RS-DDH gives trigonal Mg2CaSe3 [P-3m1, no. 164] a calculated band gap Eg of 3.3 eV. hybrid DFT (HSE06) gives orthorhombic Al2Zn2Sr [Fmmm, no. 69] a calculated band gap Eg of 0.0 eV. r²SCAN+rVV10 predicts that Sc2CH2 [P-3m1] (+0.5% biaxial strain in the (0001) plane) has a calculated band gap Eg of 0.0 eV. DFT (PBEsol) predicts that NiAuIn [Imma] (+3% uniaxial strain along [010]) has a calculated band gap Eg of 0.0 eV.